ZnSe (zinc monoselenide), Ru_Zn center, 1 in 16 by HSE06 (remark: doubtful: a missing or small moment may come from starting with too little spin, or none) → M_tot per cell 2 μB, largest local magnetic moment (spin contribution) 1.639 μB
PtHfS2Se2 (No. 164), Sb_Se center, 1 in 8 by r²SCAN → M_tot per cell 1 μB, largest local magnetic moment (spin contribution) 0.282 μB
ZrBa2GeO6 (No. 225), V_Zr^{0} center, 40-atom cell by PBEsol (remark: doubtful: the moment doesn't fit the electron count, so bands are partly filled on this k-mesh) → M_tot per cell 3.333 μB, largest local magnetic moment (spin contribution) 0.277 μB
Cr2AgScO8 (No. 119), Nb_Cr center (site 2 of 2), 1 in 6 by PBEsol+U → M_tot per cell 0.999 μB, largest local magnetic moment (spin contribution) 0.255 μB